With r2SCAN+rVV10, we obtain for SrCu2GeS4 (space group I-42m) an incompressibility of 64 GPa.